Simulation summary

| formula | case | theory | remark | isotropic part of the ⁷⁵As hyperfine interaction [MHz] | ⁷⁵As anisotropic HFCC (A∥ − A_iso)/2 [MHz] |
|---|---|---|---|---|---|
| GaAs (gallium(III) arsenide) | complex formed by oxygen incorporated on the arsenic sublattice and beryllium incorporated on the gallium sublattice, charge -1, spin 1/2, about Cs symmetry, nucleus: As with 4 Ga at 2.44 to 2.46 Å, 2.46 Å from the atom with the most spin | r²SCAN on HSE06 geometries | this charge is never the stable one; the isotropic part lacks core polarization; in a test radical the isotropic part was over 25% off the all-electron value | 103 | 18.7 |